Mn$_{4}$Fe$_{5}$Co (P4mm)
functional: r2SCAN meta-GGA
volume: 12.6 Å³/atom

CoV2O4 (I41/amd)
functional: r2SCAN+U
volume: 10.7 Å³/atom

CaMg3 (Pm-3m), no spin
functional: DFT (PBE)
volume: 27.2 Å³/atom

C15 GdCo$_{2}$
functional: r2SCAN meta-GGA
volume: 15.6 Å³/atom